formula & space group & functional & remark & energy of mixing from AgSe2TaO7 and AgS2TaO7 in the Cmcm structure [meV/atom] \\
\hline
AgSeSTaO7 & Ama2, #40 & HSE12 & doubtful: it includes the strain energy of another functional's geometry & 1.636 \\